First-principles data

[Boltzmann equation in PET-MAD, on a structure that the potential relaxed and DFT didn't] CdS2 (Pnnm), temperature: 300: wave-like tunneling fraction of κL at 300 K from the Boltzmann transport equation with a machine learning potential = 4.19 %, 4ph share of the total scattering rate of heat-carrying phonons at 300 K (phonon BTE with an ML potential) = 10.1 %, mean free path above which phonons carry half of the heat at 300 K (Boltzmann transport, machine-learned potential) = 32.3 nm, lattice thermal conductivity along the a axis at 300 K from the Boltzmann transport equation with a machine learning interatomic potential = 3.10 W/(m·K), κ_lat along the b axis at 300 K from the phonon Boltzmann equation with a machine-learned potential = 2.73 W/(m·K), lattice thermal conductivity along the c axis at 300 K (BTE, MLIP) = 3.61 W/(m·K)